Calculated properties

r2SCAN run on monoclinic Y2C3N6 (C2/m, #12) (remark: doubtful) finished: directionally averaged hole effective mass (harmonic mean) = 1.569 m_e
r2SCAN run on Ba6PdAu2Ag (R3), neutral Pd interstitial, 30-atom cell finished: largest displacement of a host atom = 0.380 Å
EAM (force field) run on monoclinic Ag5CuAu (P2/m, #10) finished: polycrystalline transverse sound velocity = 1.705 km s⁻¹, Debye temperature ΘD from the average sound velocity = 225.2 K
PBEsol run on rhombohedral FePt3Ni3(11-20) slab (R3m, #160), 4.0 Å slab finished: specific surface energy = 2.39 J m-2